{"formula": "fcc Ag symmetric tilt Σ5 (210)/[001] GB with Te solute", "case": "most compressed Ag substitutional site, solute coverage 1/0.75 nm⁻²", "xc": "r2SCAN", "remark": "this method missed its lab check", "segregation energy from a substitutional site in bulk Ag (negative if bound) [eV]": -0.20}